{"formula": "Pt2La3CaSi2", "sg": "P1", "xc": "hybrid DFT (HSE06)", "calculated energy band gap [eV]": 0.00}
{"formula": "PdMnN2", "sg": "I-42d", "case": "in the MnNiN2 lattice", "xc": "SCAN+rVV10", "calculated energy band gap [eV]": 0.00}
{"formula": "Lu3ScGe4", "sg": "Cm", "case": "+2% biaxial strain in the (010) plane", "xc": "HSE12", "calculated energy band gap [eV]": 0.00}
{"formula": "CuAlOSe", "sg": "P4/nmm", "case": "at 2 GPa", "xc": "hybrid DFT (HSE06)", "calculated energy band gap [eV]": 0.00}
{"formula": "Ag2CO3", "sg": "P21/m", "case": "+1.5% uniaxial strain along [100]", "xc": "hybrid DFT (HSE06)", "calculated energy band gap [eV]": 1.90, "measured": "unstrained Ag2CO3 (monoclinic, P21/m): band gap = 2.5 eV"}
{"formula": "ZrRb2ClBr5", "sg": "I4mm", "xc": "r²SCAN0", "calculated energy band gap [eV]": 4.96}
{"formula": "rhombohedral WS2", "case": "shear strain of +3% between the [1-100] and [11-20] directions", "xc": "HSE06+D3", "calculated energy band gap [eV]": 1.71, "measured": "unstrained WS2 (3R, R3m): optical gap = 2.07 eV"}
{"formula": "Te2I", "sg": "C2/m", "case": "shear strain of +4.5% between the [001] and [010] directions", "xc": "LC-ωPBE", "calculated energy band gap [eV]": 5.35, "measured": "unstrained Te2I (phase not stated): band gap = 0.69 eV (single crystal, thermal gap from conductivity, electrical conductivity vs temperature)"}
{"formula": "CuRb2Po2", "sg": "Ibam", "case": "+1.5% equibiaxial strain in (001)", "xc": "hybrid DFT (HSE06)", "calculated energy band gap [eV]": 0.00}
{"formula": "NbW2MoS8", "sg": "P3m1", "case": "+1.2% uniaxial strain along [1-100]", "xc": "hybrid DFT (HSE06)", "calculated energy band gap [eV]": 0.00}
{"formula": "C12H12Cl4N2Ni", "sg": "P-1", "xc": "HSE06+D3(BJ)", "calculated energy band gap [eV]": 2.30}
{"formula": "C7H4BrNO", "sg": "P21", "case": "under 4 GPa", "xc": "r²SCAN+D3(BJ)-ATM", "calculated energy band gap [eV]": 2.60}
{"formula": "CIn4Cl6O", "sg": "R3m", "xc": "HSE06+D3", "calculated energy band gap [eV]": 2.86}
{"formula": "AgCuAl2S4", "sg": "I-42m", "xc": "vdW-DF3-opt2", "calculated energy band gap [eV]": 1.30}
{"formula": "ordered Sn0.5Ge0.5Se0.25S0.25Te0.5", "sg": "Pm", "xc": "hybrid DFT (HSE06)", "calculated energy band gap [eV]": 0.59}
{"formula": "C4H4I2HgN2", "sg": "C2/c", "xc": "MS-PBEl", "calculated energy band gap [eV]": 2.03}